{"compound": "LaMnFeGe2", "space_group": "I-4m2", "method": "HSE03", "electronic DOS in a window of about ±0.2 eV centered on the Fermi energy [states/eV per atom]": 0.317, "spin polarisation in the vicinity of the Fermi level [%]": -42.16, "highest spin moment of any atom [μ_B]": 4.145}
{"compound": "orthorhombic ordered WGe0.5Si1.5", "space_group": "Amm2", "method": "LDA", "electronic DOS in a window of about ±0.2 eV centered on the Fermi energy [states/eV per atom]": 0.117}
{"compound": "NbVN2", "space_group": "Imm2", "system": "+2.4% uniaxial strain along [001], other dimensions held", "method": "vdW-DF-cx", "electronic DOS in a window of about ±0.2 eV centered on the Fermi energy [states/eV per atom]": 0.160, "Fermi velocity averaged over the Fermi surface [10⁵ m/s]": 2.621}
{"compound": "tetragonal PdNiGe", "space_group": "P4/nmm", "system": "-1% strain applied along the [001] axis", "method": "HSE06", "electronic DOS in a window of about ±0.2 eV centered on the Fermi energy [states/eV per atom]": 0.130, "strain energy Es [meV atom⁻¹]": 0.919, "applied uniaxial stress (σ > 0 for tension) [GPa]": -2.258}
{"compound": "rhombohedral YNiSi2", "space_group": "R-3m", "method": "HSE06", "electronic DOS in a window of about ±0.2 eV centered on the Fermi energy [states/eV per atom]": 0.245, "Fermi velocity averaged over the Fermi surface [10⁵ m/s]": 7.789}
{"compound": "monoclinic molybdenum diphosphide", "space_group": "C2/m", "system": "biaxial ε∥ = -3%, (001) plane", "method": "r2SCAN+D3(BJ)", "remark": "doubtful: the average over energy may be far from the value at the Fermi level itself, and can even change the other way", "electronic DOS in a window of about ±0.2 eV centered on the Fermi energy [states/eV per atom]": 0.175}
{"compound": "cubic RuNi7", "space_group": "Fm-3m", "method": "PBEsol", "electronic DOS in a window of about ±0.2 eV centered on the Fermi energy [states/eV per atom]": 1.731, "spin polarisation in the vicinity of the Fermi level [%]": -46.59, "isotropic shear modulus μ (Hill approximation) [GPa]": 108.0, "Hill-averaged Young's modulus [GPa]": 281.6, "c11 [GPa]": 327.6, "c12 [GPa]": 194.0}
{"compound": "MoPtNi2", "space_group": "I4/mmm", "method": "r2SCAN", "electronic DOS in a window of about ±0.2 eV centered on the Fermi energy [states/eV per atom]": 0.756, "Fermi velocity averaged over the Fermi surface [10⁵ m/s]": 3.622, "free-carrier plasma energy averaged over all directions [eV]": 4.998, "ωp (basal plane) [eV]": 5.793, "product of resistivity and electron mean free path, averaged over directions [10⁻¹⁶ Ω m²]": 8.653, "ρλ perpendicular to the c-axis [10⁻¹⁶ Ω m²]": 6.504}
{"compound": "AlB2-type HfB2", "space_group": "P6/mmm", "system": "-1.5% uniaxial strain along [11-20]", "method": "WC", "electronic DOS in a window of about ±0.2 eV centered on the Fermi energy [states/eV per atom]": 0.093}
{"compound": "tetragonal CaCd4Zn2", "space_group": "I4/mmm", "method": "r2SCAN+SOC", "electronic DOS in a window of about ±0.2 eV centered on the Fermi energy [states/eV per atom]": 0.284}
{"compound": "rhombohedral Cu5Ge", "space_group": "R32", "system": "biaxial ε∥ = +0.8%, (0001) plane", "method": "WC", "electronic DOS in a window of about ±0.2 eV centered on the Fermi energy [states/eV per atom]": 0.290}
{"compound": "PdAu2InSb", "space_group": "P3m1", "method": "HSE06", "electronic DOS in a window of about ±0.2 eV centered on the Fermi energy [states/eV per atom]": 0.287}